DFT (r2SCAN) run on Ru₂RbCs₃O₈ (P3̄m1, #164) finished: mean spins with what they induce (Ru) = 2 μB
r²SCAN+U run on CrMn₃O₆ (R3̄, #148) finished: mean spins with what they induce (Mn) = 4 μB
DFT (r2SCAN) run on Cu₃Ni (R3̄m, #166) finished: mean spins with what they induce (Ni) = 0.25 μB
DFT (r2SCAN) run on Al₂CoS₄ (Fd3̄m, #227) finished: mean spins with what they induce (Co) = 2.94 μB
DFT (r2SCAN) run on LiFeP (P4/nmm) finished: mean spins with what they induce (Fe) = 2.4 μB
DFT (r2SCAN) run on NiMnZrSi₂ (I4̄m2, #119) finished: mean spins with what they induce (Mn) = 3.03 μB
DFT (r2SCAN) run on MnSrBaS₃ (Pnma, #62) finished: mean spins with what they induce (Mn) = 4.92 μB
DFT (r2SCAN) run on Ba2YPtO6 (Fm-3m) finished: mean spins with what they induce (Pt) = 0.99 μB
r²SCAN+U+rVV10 run on MnTl₂Cl₄ (P2₁/m, #11) finished: mean spins with what they induce (Mn) = 5 μB
r²SCAN+U run on InFeBi₂O₆ (R3, #146) finished: mean spins with what they induce (Fe) = 5 μB
r²SCAN+U run on FeLa₃O₆ (Cmc2₁, #36) finished: mean spins with what they induce (Fe) = 5 μB
DFT (r2SCAN) run on Sr2CoScPO3 (P4/nmm) finished: mean spins with what they induce (Co) = 0.66 μB